Crystal & System & Theory & Remark & Minimum bond length from adsorbed-species silicon to surface titanium [angstrom] & Minimum bond length from adsorbed-species hydrogen to surface titanium [angstrom] & Longest C-H bond length in the adsorbate [angstrom] & C–Si bond length in the adsorbate [angstrom] & Longest Si-H bond length in the adsorbate [angstrom] \\
\hline
SiH3CH3 adsorbed on Si-terminated C54-TiSi2(111) precovered with 17.6 Ti per nm² & 1.36 nm² cell & rev-vdW-DF2 & the program warned about an electronic state; an adsorbed state may be short-lived; it may split as it lands & 2.52 & 1.92 & 1.11 & 1.91 & 1.88 \\